Computed values

According to LAK on r2SCAN geometries, an O atom (bonded to 1 Ga and 2 Zn; 3.96 Å from the defect) at interstitial H (charge -1; as H on metal; nearest metals Zn at 1.6 Å, Zn at 1.7 Å, Ga at 3.7 Å, In at 3.8 Å and Zn at 3.9 Å) in underdense amorphous InGaZnO₄ of density 4.75 g/cm³ (remark: such values missed their lab check; a learned potential made the glass; usually not the lowest form at this charge; includes a lasting rearrangement of the glass) has a NQCC C_Q for ¹⁷O of 5.44 MHz.